r2SCAN with HSE06 band edges run on Au3Cu/AlGaN2(10-10) (remark: this method failed its lab check) finished: n-type Schottky barrier height = 2.14 eV, p-type Schottky barrier height = 2.05 eV